Simulation summary

GGA-PBE run on Ag3Zn3CdSn [Pmm2, No. 25] (remark: doubtful: it includes the strain energy of another functional's geometry) finished: formation energy from the elements = 0.05 eV atom⁻¹
GGA-PBEsol run on PbMgSSe [R3m] finished: formation energy from the elements = -0.77 eV atom⁻¹
DFT-LDA run on Hf2Si3C3Sn2 [R3m, No. 160] finished: formation energy from the elements = 0.39 eV atom⁻¹
GGA-PBE run on CdZn2O3 [C2, No. 5] finished: formation energy from the elements = -1.27 eV atom⁻¹